Simulation summary

ScBeCsTe₃ [Cmcm]
functional: DFT (r2SCAN)
volume: 33 A^3/atom